Calculated properties

Formula & System & Theory & Remark & Mean ICOHP of the intact Zr–N back bonds before modification, for surface Zr bonded to 1 H of the added atoms [eV] & Average Zr-N back-bond ICOHP after surface modification (unbroken bonds, surface Zr with 1 added H) [eV] \\
\hline
initially clean ZrN(100) after adsorption of 1.2 H atoms per nm² & 0.84 nm² cell & r²SCAN+rVV10 & from a provisional projection & -3.69 & -3.26 \\